{"formula": "Sr2MnCoO6", "sg": "P4/mmm", "xc": "AM05", "mean density of states in a window of roughly ±0.2 eV centred on EF [states/eV per atom]": 0.578, "spin polarization near EF [%]": 17.28, "largest on-site spin moment [μ_B]": 2.278}